Simulation summary

## Mg2Pb3S4Se (Imm2), [001]–[100] shear strain: +2.25%
PET-OMat-S (machine-learned potential) results
strain energy: -1.810 meV per atom
shearing stress (τ): 0.089 GPa

## cubic SrRuO3 (Pm-3m), at 5 GPa
DFT-r2SCAN results
DOS near EF (about ±0.2 eV): 0.229 states/eV per atom
spin polarization P close to the Fermi level: -67.50 %
largest atomic spin magnetic moment: 1.129 μ_B
expt.: SrRuO3 (perovskite, Pnma) at ambient pressure: ordered moment = 1.4 μB (for Ru, neutron diffraction)

## FeCo2Ni (P4/mmm)
optB88-vdW results
average volume per atom: 11 Å3/atom

## BiTeF (P6_3mc)
PET-MAD-S 1.6+D3(BJ) (machine-learned potential) results
E_f: -1.2 eV atom⁻¹

## AgAu2Bi (F-43m), on the lattice of AgAu2Sn
DFT-PBEsol results
DOS near EF (about ±0.2 eV): 0.393 states/eV per atom
average band velocity magnitude at EF: 9.849 10⁵ m/s

## BaSrO2 (R-3m), +1.5% shear strain between [0001] and [11-20]
PET-MAD-S 1.6 (machine-learned potential) results
lowest optical-branch frequency at the BZ center (negative for an imaginary mode): 75.57 1/cm

## AlB3N4 (P-43m), uniaxially strained by +1.5% along [111]
DFT-r2SCAN results
calculated electronic band gap: 4.1 eV

## CoPtNi2Al4 (I4/mmm)
SevenNet-l3i5 (machine-learned potential) results
Hill-averaged shear modulus GH: 35.30 GPa
E_VRH: 98.67 GPa
C11: 172.2 GPa
C12: 155.8 GPa
C13: 152.0 GPa
C33: 179.3 GPa